CH3NCH adsorbed on Si-terminated TiSi2(111) (Strukturbericht C54) by rev-vdW-DF2 => shortest bond from adsorbate C to surface Si 1.81 Å, shortest bond from adsorbate C to surface Ti 2.33 Å, shortest bond from adsorbate N to surface Si 1.85 Å, shortest bond from adsorbate N to surface Ti 2.30 Å, C-H bond length within the adsorbate 1.10 Å, longest C-N bond length within the adsorbate 1.47 Å
SiCl2CH2CHCH2 on Ni/Si-terminated NiSi(111) by rev-vdW-DF2 => shortest bond from adsorbate C to surface Si 1.93 Å, shortest bond from adsorbate Si to surface Ni 2.27 Å, longest C-C bond length within the adsorbate 1.54 Å, C-Si bond length within the adsorbate 1.90 Å, longest Si-Cl bond length within the adsorbate 2.12 Å
CHNH on Si-terminated NiSi2(111) by rev-vdW-DF2 => shortest bond from adsorbate C to surface Si 1.93 Å, shortest bond from adsorbate C to surface Ni 2.06 Å, shortest bond from adsorbate N to surface Si 1.78 Å, C-H bond length within the adsorbate 1.10 Å, C-N bond length within the adsorbate 1.42 Å, N-H bond length within the adsorbate 1.02 Å
CF on bare CoSi2(111) terminated by a Si-Co-Si trilayer, undissociated, 0.91 molecules/nm² by r2SCAN+rVV10 (remark: at best metastable, as a reacted form is lower in r2SCAN+rVV10; a bond of the surface opens) => shortest bond from adsorbate C to surface Si 1.99 Å, largest change in C-F bond length on adsorption 0.119 Å
CF2 on the fully Si–H terminated Si(110) surface, undissociated, 0.80 molecules/nm² by r2SCAN+rVV10 (remark: at best metastable, as a reacted form is lower in r2SCAN+rVV10; a bond of the surface opens) => shortest bond from adsorbate C to surface Si 1.78 Å, largest change in C-F bond length on adsorption 0.020 Å
CNH2 adsorbed on Si-terminated hexagonal MoSi2(10-11) by rev-vdW-DF2 => shortest bond from adsorbate C to surface Si 1.90 Å, shortest bond from adsorbate C to surface Mo 2.10 Å, C-N bond length within the adsorbate 1.32 Å, N-H bond length within the adsorbate 1.02 Å
CCC adsorbed on Si-terminated IrSi(011) (axes b < a < c) by rev-vdW-DF2 => shortest bond from adsorbate C to surface Si 1.86 Å, shortest bond from adsorbate C to surface Ir 2.16 Å, longest C-C bond length within the adsorbate 1.36 Å
CCC on Co/Si-terminated CoSi(100) by rev-vdW-DF2 => shortest bond from adsorbate C to surface Si 1.81 Å, shortest bond from adsorbate C to surface Co 1.97 Å, longest C-C bond length within the adsorbate 1.41 Å
CCC on Si-terminated TaSi2(10-12) by rev-vdW-DF2 (remark: the surface itself rearranges) => shortest bond from adsorbate C to surface Si 1.89 Å, shortest bond from adsorbate C to surface Ta 2.25 Å, longest C-C bond length within the adsorbate 1.36 Å
CpH adsorbed on Si-terminated PtSi(011) (axes b < a < c) by rev-vdW-DF2 => shortest bond from adsorbate C to surface Si 1.94 Å, longest C-C bond length within the adsorbate 1.56 Å
CH2CHCHC adsorbed on Si-terminated ZrSi2(021) (axes c < a < b) by rev-vdW-DF2 => shortest bond from adsorbate C to surface Si 1.89 Å, shortest bond from adsorbate C to surface Zr 2.54 Å, longest C-C bond length within the adsorbate 1.50 Å, longest C-H bond length within the adsorbate 1.11 Å
CH2C(CH2)CCH/RuSi(110) (CsCl-type, Ru/Si-terminated) by rev-vdW-DF2 => shortest bond from adsorbate C to surface Si 1.91 Å, shortest bond from adsorbate C to surface Ru 2.21 Å, longest C-C bond length within the adsorbate 1.52 Å
CH3NCH2 on Si-terminated NbSi2(10-12) by rev-vdW-DF2 => shortest bond from adsorbate C to surface Si 1.92 Å, shortest bond from adsorbate N to surface Si 1.90 Å, shortest bond from adsorbate N to surface Nb 2.29 Å, longest C-H bond length within the adsorbate 1.11 Å, C-N bond length within the adsorbate 1.48 Å
CHC on tetragonal WSi2(112) with Si termination by rev-vdW-DF2 => shortest bond from adsorbate C to surface Si 1.86 Å, shortest bond from adsorbate C to surface W 2.25 Å, C-C bond length within the adsorbate 1.45 Å, C-H bond length within the adsorbate 1.10 Å